## Rh<sub>3</sub>La<sub>2</sub>Ge (P6<sub>3</sub>/mmc, No. 194), neutral point defect V<sub>Ge</sub>, supercell size: 36 atoms
r²SCAN results
average outward relaxation of the first-neighbor shell around the defect: 0.133 angstrom
maximum change in position of a host atom: 0.166 angstrom

## La2Pd4GaAs3 (P-4m2), neutral As-on-Pd antisite (site 2 of 3), 30-atom cell
r²SCAN results
average outward relaxation of the first-neighbor shell around the defect: 0.231 angstrom
maximum change in position of a host atom: 0.398 angstrom

## GaAuTe<sub>2</sub> (I-42d, No. 122), neutral point defect V<sub>Au</sub>, supercell size: 32 atoms
r²SCAN results
average outward relaxation of the first-neighbor shell around the defect: -0.189 angstrom
maximum change in position of a host atom: 0.212 angstrom

## AlTa (P6<sub>3</sub>/mmc, No. 194), neutral point defect V<sub>Ta</sub>, supercell size: 36 atoms
r²SCAN results
average outward relaxation of the first-neighbor shell around the defect: -0.019 angstrom
maximum change in position of a host atom: 0.037 angstrom

## Pt<sub>3</sub>ScLa<sub>2</sub>Si<sub>4</sub> (P-4m2, No. 115), neutral point defect Sc<sub>Pt</sub> (5-fold site), supercell size: 30 atoms
r²SCAN results
average outward relaxation of the first-neighbor shell around the defect: 0.242 angstrom
maximum change in position of a host atom: 0.335 angstrom

## Ga<sub>2</sub>In<sub>5</sub>P<sub>2</sub>As<sub>5</sub> (Imm2, No. 44), neutral point defect V<sub>Ga</sub>, supercell size: 28 atoms
GGA-PBEsol results
average outward relaxation of the first-neighbor shell around the defect: -0.296 angstrom
maximum change in position of a host atom: 0.523 angstrom

## ZnIr2Sn2 (P-3m1), neutral Ir-on-Zn antisite, 30-atom cell
r²SCAN results
average outward relaxation of the first-neighbor shell around the defect: 0.116 angstrom
maximum change in position of a host atom: 0.204 angstrom

## InRh<sub>2</sub>P (Pmmn, No. 59), neutral point defect V<sub>In</sub>, supercell size: 32 atoms
r²SCAN results
average outward relaxation of the first-neighbor shell around the defect: 0.056 angstrom
maximum change in position of a host atom: 0.078 angstrom

## In5Sn2Bi4 (P2/m), neutral In vacancy (site 2 of 3), 33-atom cell
GGA-PBEsol results
average outward relaxation of the first-neighbor shell around the defect: -0.109 angstrom
maximum change in position of a host atom: 0.332 angstrom

## Al<sub>10</sub>MgO<sub>16</sub> (R3m, No. 160), neutral point defect V<sub>O</sub> (site 4 of 8), supercell size: 27 atoms
r²SCAN results
average outward relaxation of the first-neighbor shell around the defect: -0.064 angstrom
maximum change in position of a host atom: 0.188 angstrom

## GaIn<sub>5</sub>As<sub>6</sub> (P3m1, No. 156), neutral point defect V<sub>In</sub> (site 1 of 5), supercell size: 36 atoms
r²SCAN results
average outward relaxation of the first-neighbor shell around the defect: -0.320 angstrom
maximum change in position of a host atom: 0.339 angstrom

## ordered In<sub>0.375</sub>Ga<sub>0.125</sub>Al<sub>0.5</sub>N (P-4, No. 81), neutral point defect V<sub>N</sub> (next to 2 Al, 1 Ga and 1 In), supercell size: 32 atoms
r²SCAN results
average outward relaxation of the first-neighbor shell around the defect: 0.001 angstrom
maximum change in position of a host atom: 0.335 angstrom

## ordered Hf<sub>0.5</sub>Ti<sub>0.5</sub>Al (P4/mmm, No. 123), neutral point defect Ti<sub>Hf</sub>, supercell size: 32 atoms
r²SCAN results
average outward relaxation of the first-neighbor shell around the defect: -0.033 angstrom
maximum change in position of a host atom: 0.037 angstrom

## CsClF<sub>2</sub> (R-3m, No. 166), neutral point defect V<sub>Cl</sub>, supercell size: 32 atoms
r²SCAN results
average outward relaxation of the first-neighbor shell around the defect: 0.428 angstrom
maximum change in position of a host atom: 0.428 angstrom

## Pd<sub>3</sub>Pt<sub>3</sub>GeSi<sub>2</sub> (P3, No. 143), neutral point defect Pt<sub>Pd</sub>, supercell size: 27 atoms
r²SCAN results
average outward relaxation of the first-neighbor shell around the defect: -0.010 angstrom
maximum change in position of a host atom: 0.111 angstrom

## ordered HfZr<sub>0.5</sub>Ti<sub>0.5</sub>N (Amm2, No. 38), neutral point defect V<sub>Hf</sub>, supercell size: 24 atoms
r²SCAN results
average outward relaxation of the first-neighbor shell around the defect: 0.059 angstrom
maximum change in position of a host atom: 0.129 angstrom

## CaScCu2Ga2 (P-3m1), neutral Ga-on-Sc antisite, 36-atom cell
r²SCAN results
average outward relaxation of the first-neighbor shell around the defect: -0.042 angstrom
maximum change in position of a host atom: 0.120 angstrom

## Ca2SnS4 (Pbam), neutral Ca vacancy, 28-atom cell
r²SCAN results
average outward relaxation of the first-neighbor shell around the defect: 0.048 angstrom
maximum change in position of a host atom: 0.159 angstrom

## AlAu<sub>2</sub>Mn (P6<sub>3</sub>/mmc, No. 194), neutral point defect V<sub>Au</sub>, supercell size: 32 atoms
r²SCAN results
average outward relaxation of the first-neighbor shell around the defect: -0.201 angstrom
maximum change in position of a host atom: 1.335 angstrom

## Mg3Zn4O7 (C2/m), neutral Zn vacancy (site 1 of 2), 42-atom cell
r²SCAN results
average outward relaxation of the first-neighbor shell around the defect: 0.138 angstrom
maximum change in position of a host atom: 0.195 angstrom

## ZnV<sub>8</sub> (I4/mmm, No. 139), neutral point defect v<sub>V</sub> (next to 13 V and 1 Zn), supercell size: 27 atoms
r²SCAN results
average outward relaxation of the first-neighbor shell around the defect: -0.024 angstrom
maximum change in position of a host atom: 0.165 angstrom

## Co<sub>2</sub>RaF<sub>6</sub> (P-31m, No. 162), neutral point defect V<sub>Co</sub>, supercell size: 27 atoms
GGA-PBEsol results
average outward relaxation of the first-neighbor shell around the defect: 0.356 angstrom
maximum change in position of a host atom: 0.520 angstrom

## Ti3AlN2 (P63/mmc), neutral N vacancy, 48-atom cell
r²SCAN results
average outward relaxation of the first-neighbor shell around the defect: 0.056 angstrom
maximum change in position of a host atom: 0.065 angstrom

## NbTiY<sub>2</sub>Si<sub>2</sub> (P-4m2, No. 115), neutral point defect Ti<sub>Nb</sub>, supercell size: 24 atoms
r²SCAN results
average outward relaxation of the first-neighbor shell around the defect: -0.005 angstrom
maximum change in position of a host atom: 0.007 angstrom